Simulation summary

At the scalar-relativistic LDA level, a two-atom system of uncharged P and Cu in free space (lowest electronic state found, relative to the separate atoms) (remark: not checked against measurements) shows a two-body interaction energy at 1.8 Å separation of -2.607 eV and a two-body interaction energy at 2 Å separation of -3.217 eV.
At the scalar-relativistic ωB97M-V level, a two-atom system of uncharged Ar and Au in free space (lowest electronic state found, relative to the separate atoms) (remark: not checked against measurements) shows a two-body interaction energy at 1.3 Å separation of 42.58 eV, a two-body interaction energy at 1.4 Å separation of 28.18 eV, a two-body interaction energy at 1.5 Å separation of 18.62 eV, a two-body interaction energy at 1.6 Å separation of 12.28 eV, a two-body interaction energy at 1.8 Å separation of 5.367 eV and a two-body interaction energy at 2 Å separation of 2.410 eV.
According to scalar-relativistic CCSD(T), a two-atom system of uncharged P and Nb in free space (lowest electronic state found, relative to the separate atoms) (remark: not checked against measurements) has a two-body interaction energy at 1.3 Å separation of 27.68 eV, a two-body interaction energy at 1.4 Å separation of 16.84 eV, a two-body interaction energy at 1.5 Å separation of 9.192 eV, a two-body interaction energy at 1.6 Å separation of 3.985 eV, a two-body interaction energy at 1.8 Å separation of -1.699 eV and a two-body interaction energy at 2 Å separation of -3.640 eV.
According to scalar-relativistic ωB97M-V, a two-atom system of uncharged Ar and La in free space (lowest electronic state found, relative to the separate atoms) (remark: not checked against measurements) has a two-body interaction energy at 3.25 Å separation of 0.079 eV and a two-body interaction energy at 3.5 Å separation of 0.046 eV.
According to scalar-relativistic MP2, a two-atom system of uncharged Mo and Ba in free space (lowest electronic state found, relative to the separate atoms) (remark: not checked against measurements) has a two-body interaction energy at 1.4 Å separation of 50.20 eV, a two-body interaction energy at 1.5 Å separation of 31.98 eV, a two-body interaction energy at 1.6 Å separation of 19.86 eV, a two-body interaction energy at 1.8 Å separation of 6.814 eV and a two-body interaction energy at 2.6 Å separation of 0.627 eV.
According to scalar-relativistic LDA, a two-atom system of uncharged Lu and Pt in free space (lowest electronic state found, relative to the separate atoms) (remark: not checked against measurements; lacks spin-orbit coupling, which matters here) has a two-body interaction energy at 1.8 Å separation of -1.925 eV and a two-body interaction energy at 2 Å separation of -5.687 eV.
According to scalar-relativistic ωB97M-V, an isolated pair of neutral Na and Si atoms (lowest electronic state found, relative to the separate atoms) (remark: not checked against measurements) has a two-body interaction energy at 1.4 Å separation of 9.669 eV, a two-body interaction energy at 1.5 Å separation of 7.155 eV, a two-body interaction energy at 1.6 Å separation of 5.105 eV, a two-body interaction energy at 1.8 Å separation of 2.150 eV, a two-body interaction energy at 2 Å separation of 0.360 eV and a two-body interaction energy at 2.2 Å separation of -0.624 eV.
According to scalar-relativistic PBE0, a two-atom system of uncharged Ar and Ca in free space (lowest electronic state found, relative to the separate atoms) (remark: not checked against measurements) has a two-body interaction energy at 0.5 Å separation of 834.6 eV, a two-body interaction energy at 0.6 Å separation of 510.6 eV, a two-body interaction energy at 0.7 Å separation of 333.4 eV, a two-body interaction energy at 0.8 Å separation of 214.6 eV, a two-body interaction energy at 0.9 Å separation of 138.4 eV and a two-body interaction energy at 1 Å separation of 93.01 eV.